Within r²SCAN, Er2Mo4Mn3B6 (R-3m) is found to have a volumetric mass density of 8.27 g cm⁻³, a ΔE vs. competing phases of 36 meV/atom and a DOS at E$_{F}$ of 0.39 per eV per atom.
Within r²SCAN+rVV10, triclinic SnF$_{3}$ (No. 2) is found to have a volumetric mass density of 5.10 g cm⁻³ and a cohesion energy of 4.13 eV atom⁻¹.
Within r²SCAN+rVV10, Cu2Hg2O5 (P-1) is found to have a volumetric mass density of 9.16 g cm⁻³, a ΔE vs. competing phases of 62 meV/atom and a cohesion energy of 3.18 eV atom⁻¹.
triclinic Nb$_{5}$Si$_{2}$ (No. 2) was studied in r²SCAN, where its volumetric mass density equals 7.21 g cm⁻³, its ΔE vs. competing phases equals 208 meV/atom, its cohesion energy equals 6.28 eV atom⁻¹ and its DOS at E$_{F}$ equals 0.72 per eV per atom.
Within r²SCAN+rVV10, monoclinic BiGeSe$_{4}$ (No. 13) is found to have a volumetric mass density of 5.80 g cm⁻³, a ΔE vs. competing phases of 30 meV/atom and a cohesion energy of 3.21 eV atom⁻¹.
Within r²SCAN+rVV10, tetragonal Cu$_{3}$ZnTe$_{4}$ (No. 121) is found to have a volumetric mass density of 6.28 g cm⁻³, a ΔE vs. competing phases of 49 meV/atom, a cohesion energy of 3.15 eV atom⁻¹ and a DOS at E$_{F}$ of 0.62 per eV per atom.
KGaH4 (Pnma) was studied in r²SCAN, where its volumetric mass density equals 2.11 g cm⁻³, its ΔE vs. competing phases equals -51 meV/atom and its cohesion energy equals 2.43 eV atom⁻¹.
Within r²SCAN+rVV10, triclinic W$_{4}$Sb$_{2}$Se$_{11}$ (No. 1) is found to have a volumetric mass density of 7.11 g cm⁻³, a ΔE vs. competing phases of 48 meV/atom and a cohesion energy of 4.50 eV atom⁻¹.
Within r²SCAN, monoclinic ordered Sr$_{0.4}$Ca$_{0.6}$O (No. 12) is found to have a volumetric mass density of 4.13 g cm⁻³, a ΔE vs. competing phases of 27 meV/atom and a cohesion energy of 5.50 eV atom⁻¹.
CoAlSi (P21/m) was studied in r²SCAN, where its volumetric mass density equals 4.71 g cm⁻³, its ΔE vs. competing phases equals 67 meV/atom, its cohesion energy equals 4.69 eV atom⁻¹ and its DOS at E$_{F}$ equals 0.49 per eV per atom.
trigonal Au$_{2}$Al$_{3}$Si$_{5}$ (No. 143) was studied in r²SCAN, where its volumetric mass density equals 5.29 g cm⁻³, its ΔE vs. competing phases equals 80 meV/atom, its cohesion energy equals 4.24 eV atom⁻¹ and its DOS at E$_{F}$ equals 0.19 per eV per atom.
orthorhombic HfRu$_{5}$Cu$_{2}$ (No. 28) was studied in r²SCAN, where its volumetric mass density equals 12.08 g cm⁻³, its ΔE vs. competing phases equals 66 meV/atom, its cohesion energy equals 5.85 eV atom⁻¹ and its DOS at E$_{F}$ equals 0.58 per eV per atom.
Within r²SCAN, Sr2IrSiSe6 (P21) is found to have a volumetric mass density of 5.27 g cm⁻³, a ΔE vs. competing phases of 82 meV/atom, a cohesion energy of 4.23 eV atom⁻¹ and a DOS at E$_{F}$ of 0.15 per eV per atom.
NaLiS (P63/mmc) was studied in r²SCAN+rVV10, where its volumetric mass density equals 1.98 g cm⁻³, its ΔE vs. competing phases equals 51 meV/atom and its cohesion energy equals 3.30 eV atom⁻¹.
Within r²SCAN+rVV10, Pt4CuSb3 (C2) is found to have a volumetric mass density of 12.71 g cm⁻³, a ΔE vs. competing phases of 90 meV/atom, a cohesion energy of 4.91 eV atom⁻¹ and a DOS at E$_{F}$ of 0.40 per eV per atom.
monoclinic NiAu$_{4}$S$_{3}$ (No. 6) was studied in r²SCAN+rVV10, where its volumetric mass density equals 10.84 g cm⁻³, its ΔE vs. competing phases equals 66 meV/atom, its cohesion energy equals 3.80 eV atom⁻¹ and its DOS at E$_{F}$ equals 0.25 per eV per atom.